Simulation summary

Crystal  Space group  System  Functional  Formation energy [eV]
Cu2SO4  Fddd  neutral O vacancy, 28-atom cell, from the pure elements  r²SCAN+rVV10  2.88
Si2GeN4  P2_1/m  neutral silicon vacancy (site 1 of 2), 28-atom cell, chemical potentials of the pure elements  DFT-PBEsol  11.91